Calculations on an O atom (bonded to 2 In and 2 Zn at 1.94 to 2.34 Å) in In-Zn-O in the amorphous phase (In:Zn at. ratio 1:1) (non-defective cell, melt-quench realization 3) with HSE06 on r2SCAN geometries (remark: such values missed their lab check; a learned potential made the glass) yield a quadrupole coupling C_Q of ¹⁷O of -1.98 MHz.

With HSE06 on r2SCAN geometries, we obtain for an O atom (bonded to 2 In and 1 Zn; 3.01 Å from the defect) at an O vacancy (charge +2; the missing O was bonded to 1 In and 2 Zn; nearest metals In at 2.3 Å, Zn at 2.5 Å, Zn at 2.8 Å, Ga at 3.2 Å and Ga at 3.4 Å) in low-density a-InGaZnO₄ (ρ = 4.75 g/cm³) (remark: such values missed their lab check; a learned potential made the glass) a quadrupole coupling C_Q of ¹⁷O of -4.60 MHz.

With r²SCAN, we obtain for an O atom (bonded to 1 In, 1 Ga and 2 Zn; 2.84 Å from the defect) at interstitial H (charge -1; as a hydroxyl; nearest metals Ga at 2.4 Å, Zn at 2.6 Å, In at 3.0 Å, Ga at 3.1 Å and Zn at 3.3 Å) in amorphous In-Ga-Zn oxide (In:Ga:Zn = 1:3:2) (remark: such values missed their lab check; a learned potential made the glass; metals trap two of the electrons, and in HSE06 such forms are almost never as stable as charge +1; includes a lasting rearrangement of the glass) a quadrupole coupling C_Q of ¹⁷O of 1.88 MHz and a field-gradient asymmetry η of 0.75.

Calculations on an O atom (bonded to 2 In and 1 Zn at 1.94 to 2.14 Å) in amorphous In-Ga-Zn-O (In:Ga:Zn = 2:1:1) (non-defective cell, melt-quench realization 4) with HSE06 on r2SCAN geometries (remark: such values missed their lab check; a learned potential made the glass) yield a quadrupole coupling C_Q of ¹⁷O of 5.57 MHz.

With r²SCAN, we obtain for an O atom (bonded to 3 In; 3.49 Å from the defect) at an O vacancy (charge +2; the missing O was bonded to 2 In, 1 Ga and 1 Zn; nearest metals Zn at 2.5 Å, In at 2.8 Å, Ga at 2.8 Å, In at 3.3 Å and In at 3.5 Å) in amorphous In-Ga-Zn-O (In:Ga:Zn = 3:2:1) (remark: such values missed their lab check; a learned potential made the glass; includes a lasting rearrangement of the glass) a quadrupole coupling C_Q of ¹⁷O of 6.25 MHz and a field-gradient asymmetry η of 0.23.

Calculations on an O atom (bonded to 3 In and 1 Zn; 2.60 Å from the defect) at an O vacancy holding one H (charge -1; as H on metal; the missing O was bonded to 4 In; nearest metals In at 1.9 Å, In at 2.2 Å, In at 2.3 Å, In at 2.7 Å and Zn at 2.9 Å) in In-Zn-O in the amorphous phase (In:Zn at. ratio 1:2) with LAK on r2SCAN geometries (remark: such values missed their lab check; a learned potential made the glass; it may ionize in a larger cell; metals trap two of the electrons, and in HSE06 such forms are almost never as stable as charge +1) yield a quadrupole coupling C_Q of ¹⁷O of 2.03 MHz.

With r²SCAN, we obtain for an O atom (bonded to 4 In; 3.58 Å from the defect) at interstitial H (charge -1; as a hydroxyl; nearest metals In at 2.6 Å, In at 2.6 Å, In at 2.6 Å, In at 2.7 Å and In at 3.4 Å) in amorphous In-Ga-Zn oxide (In:Ga:Zn = 10:1:1) (remark: such values missed their lab check; a learned potential made the glass; it may ionize in a larger cell; metals trap two of the electrons, and in HSE06 such forms are almost never as stable as charge +1) a quadrupole coupling C_Q of ¹⁷O of 3.66 MHz and a field-gradient asymmetry η of 0.36.

With LAK on r2SCAN geometries, we obtain for an O atom (bonded to 3 In; 3.28 Å from the defect) at an O vacancy (charge +2; the missing O was bonded to 3 In; nearest metals In at 2.4 Å, In at 2.6 Å, In at 2.8 Å, In at 3.8 Å and In at 3.9 Å) in In₂O₃ with an amorphous structure (remark: such values missed their lab check; a learned potential made the glass) a quadrupole coupling C_Q of ¹⁷O of 2.19 MHz.

Calculations on an O atom (neighbours Ga at 1.78 Å (which has 4 O), Zn at 2.00 Å (5 O), In at 2.08 Å (6 O); 3.02 Å from the defect) at interstitial H (charge -1; as H on metal; nearest metals Ga at 1.6 Å, Ga at 2.4 Å, Zn at 2.5 Å, Zn at 3.0 Å and In at 3.5 Å) in amorphous In-Ga-Zn-O (In:Ga:Zn = 2:2:1) with r²SCAN (remark: such values missed their lab check; a learned potential made the glass; usually not the lowest form at this charge; includes a lasting rearrangement of the glass; the sign means little, as η is near 1) yield a quadrupole coupling C_Q of ¹⁷O of -3.96 MHz and a field-gradient asymmetry η of 0.98.

Calculations on an O atom (bonded to 1 Ga and 3 Zn at 1.89 to 2.13 Å) in Ga-Zn-O in the amorphous phase (Ga:Zn at. ratio 1:1) (non-defective cell, melt-quench realization 1) with r2SCAN with semicore states (remark: such values missed their lab check; a learned potential made the glass) yield a quadrupole coupling C_Q of ¹⁷O of -2.43 MHz.

With HSE06 on r2SCAN geometries, we obtain for an O atom (bonded to 1 Ga and 2 Zn; 2.82 Å from the defect) at interstitial H (charge -1; as a hydroxyl; nearest metals Zn at 2.4 Å, Zn at 2.5 Å, In at 2.7 Å, Zn at 2.8 Å and Zn at 3.3 Å) in amorphous In-Ga-Zn oxide (In:Ga:Zn = 1:1:2) (remark: such values missed their lab check; a learned potential made the glass; metals trap two of the electrons, and in HSE06 such forms are almost never as stable as charge +1; includes a lasting rearrangement of the glass) a quadrupole coupling C_Q of ¹⁷O of 4.11 MHz.

With LAK on r2SCAN geometries, we obtain for an O atom (bonded to 3 In and 1 Zn; 3.72 Å from the defect) at interstitial H (charge +1; as a hydroxyl; nearest metals Ga at 2.4 Å, In at 2.6 Å, In at 2.7 Å, In at 2.8 Å and In at 3.1 Å) in amorphous In-Ga-Zn-O (In:Ga:Zn = 2:1:3) (remark: such values missed their lab check; a learned potential made the glass) a quadrupole coupling C_Q of ¹⁷O of 1.91 MHz.

Calculations on an O atom (bonded to 4 In; 3.27 Å from the defect) at an O vacancy (charge 0; the missing O was bonded to 3 In and 1 Zn; nearest metals Zn at 1.5 Å, In at 2.0 Å, In at 2.4 Å, In at 2.7 Å and In at 3.4 Å) in amorphous In-Ga-Zn-O (In:Ga:Zn = 3:1:2) with LAK on r2SCAN geometries (remark: such values missed their lab check; a learned potential made the glass; includes a lasting rearrangement of the glass) yield a quadrupole coupling C_Q of ¹⁷O of -1.42 MHz.

With HSE06 on r2SCAN geometries, we obtain for an O atom (bonded to 1 In and 2 Zn at 1.82 to 2.06 Å) in amorphous In-Ga-Zn-O (In:Ga:Zn = 4:1:1) (non-defective cell, melt-quench realization 2) (remark: such values missed their lab check; a learned potential made the glass) a quadrupole coupling C_Q of ¹⁷O of 3.92 MHz.

Calculations on an O atom (bonded to 1 Ga and 2 Zn at 1.79 to 1.96 Å) in amorphous In-Ga-Zn-O (In:Ga:Zn = 1:1:4) (non-defective cell, melt-quench realization 3) with r²SCAN (remark: such values missed their lab check; a learned potential made the glass) yield a quadrupole coupling C_Q of ¹⁷O of 4.30 MHz and a field-gradient asymmetry η of 0.56.

With HSE06 on r2SCAN geometries, we obtain for an O atom (bonded to 4 Zn; 3.35 Å from the defect) at an O vacancy (charge 0; the missing O was bonded to 1 Ga and 2 Zn; nearest metals Ga at 1.5 Å, Zn at 1.6 Å, Zn at 2.6 Å, Ga at 2.9 Å and Zn at 3.7 Å) in amorphous In-Ga-Zn-O (In:Ga:Zn = 1:3:6) (remark: such values missed their lab check; a learned potential made the glass; includes a lasting rearrangement of the glass) a quadrupole coupling C_Q of ¹⁷O of -2.94 MHz.

Calculations on an O atom (bonded to 2 In and 1 Ga; 2.34 Å from the defect) at interstitial H (charge -1; as H on metal; nearest metals Ga at 1.6 Å, Ga at 2.1 Å, Ga at 3.1 Å, In at 3.2 Å and In at 3.2 Å) in amorphous In-Ga-Zn oxide (In:Ga:Zn = 3:1:1) with HSE06 on r2SCAN geometries (remark: such values missed their lab check; a learned potential made the glass; usually not the lowest form at this charge) yield a quadrupole coupling C_Q of ¹⁷O of 6.05 MHz.

Calculations on an O atom (bonded to 4 In; to 3 In without the defect; 3.51 Å from the defect) at interstitial H (charge +1; as a hydroxyl; nearest metals In at 2.7 Å, In at 2.8 Å, In at 2.8 Å, In at 3.0 Å and In at 3.0 Å) in amorphous In-Ga oxide (In:Ga = 3:1) with LAK on r2SCAN geometries (remark: such values missed their lab check; a learned potential made the glass; includes a lasting rearrangement of the glass) yield a quadrupole coupling C_Q of ¹⁷O of 1.73 MHz.

With r²SCAN, we obtain for an O atom (bonded to 2 In and 2 Zn at 1.94 to 2.28 Å) in amorphous In-Ga-Zn-O (In:Ga:Zn = 4:2:3) (non-defective cell, melt-quench realization 1) (remark: such values missed their lab check; a learned potential made the glass) a quadrupole coupling C_Q of ¹⁷O of 1.75 MHz and a field-gradient asymmetry η of 0.27.

Calculations on an O atom (bonded to 4 In at 2.06 to 2.23 Å) in amorphous In-Ga-Zn-O (In:Ga:Zn = 5:1:3) (non-defective cell, melt-quench realization 3) with LAK on r2SCAN geometries (remark: such values missed their lab check; a learned potential made the glass) yield a quadrupole coupling C_Q of ¹⁷O of 1.60 MHz.

Calculations on an O atom (bonded to 3 In and 1 Zn at 2.06 to 2.20 Å) in amorphous In-Ga-Zn oxide (In:Ga:Zn = 5:1:6) (defect-free, quenched sample 2) with LAK on r2SCAN geometries (remark: such values missed their lab check; a learned potential made the glass) yield a quadrupole coupling C_Q of ¹⁷O of -1.74 MHz.

With LAK on r2SCAN geometries, we obtain for an O atom (bonded to 3 In and 1 Ga; 3.51 Å from the defect) at an O vacancy holding one H (charge -1; as H on metal; the missing O was bonded to 3 In and 1 Ga; nearest metals Ga at 1.7 Å, In at 1.8 Å, In at 2.5 Å, Ga at 3.6 Å and Ga at 3.7 Å) in In-Ga-O in the amorphous phase (In:Ga at. ratio 1:1) (remark: such values missed their lab check; a learned potential made the glass; metals trap two of the electrons, and in HSE06 such forms are almost never as stable as charge +1; the sign means little, as η is near 1) a quadrupole coupling C_Q of ¹⁷O of 1.53 MHz.

Calculations on an O atom (bonded to 1 In and 3 Zn; 3.59 Å from the defect) at an O vacancy (charge 0; the missing O was bonded to 1 In and 3 Zn; nearest metals Zn at 1.7 Å, Zn at 1.9 Å, In at 2.2 Å, Zn at 2.4 Å and Zn at 3.1 Å) in In-Zn-O in the amorphous phase (In:Zn at. ratio 1:3) with LAK on r2SCAN geometries (remark: such values missed their lab check; a learned potential made the glass; it may ionize in a larger cell) yield a quadrupole coupling C_Q of ¹⁷O of 2.00 MHz.

With r2SCAN with semicore states, we obtain for an O atom (bonded to 2 In and 2 Ga at 1.92 to 2.44 Å) in amorphous In-Ga-Zn-O (In:Ga:Zn = 2:1:2) (non-defective cell, melt-quench realization 1) (remark: such values missed their lab check; a learned potential made the glass) a quadrupole coupling C_Q of ¹⁷O of 2.63 MHz.